Computed values

We ran PBEsol on r²SCAN geometries on substitutional Re in tungsten [Pm-3n, no. 223] (most favorable crystallographically distinct site) (remark: not checked against measurements) and found that its solution energy (against bulk Re) is -0.25 eV.

We ran PBEsol ΔSCF on HSE06 geometries on an O atom (bonded to 1 C at 1.45 Å and 1 Si at 1.64 Å with an angle of 124°; 3.1 Å from the defect's centre; 1.1 Å into the amorphous SiO2 from the interface) at interstitial H (charge 0; spin moment 1 μB; 0.1 Å into the 4H-SiC from the interface) in a stack of 4H-SiC(1-100) with an overlayer of SiO2 (remark: atoms' shifts narrowly missed their lab check; one small model of the interface; the mean of any spin-split line) and found that its core-level O 1s binding-energy shift (relative to the mean line inside the amorphous SiO2 without the defect) is -0.46 eV.

We ran DFT-r2SCAN on Co diffusion along the coincidence interface of Cu(111) with Al-terminated wurtzite AlN(0001) (matched at 13:9 surface cells, rotated by 13.9°, AlN strained by -2.2% and -2.2%) (remark: this method missed its lab check; an idealized interface) and found that its activation energy including any defect formation (along [-101]) is 2.01 eV, its activation energy including any defect formation (along [1-21]) is 2.01 eV, its activation energy in the easiest direction minus the bulk's is 0.02 eV and its activation energy in the easiest direction minus the bulk's, plus the segregation energy is 0.01 eV.

We ran HSE06 on r²SCAN geometries on F-43m BAs containing 5.7×10²⁰ cm⁻³ of S_As defects (1.56% of As sites) (periodic neutral impurities, r2SCAN lattice of the undoped host, spin-orbit coupling neglected) (remark: this method missed its lab check) and found that its optical effective mass (undoped host with as many electrons in rigid bands) is 0.325 m_e and its unscreened plasma energy (undoped host with as many electrons in rigid bands) is 1.56 eV.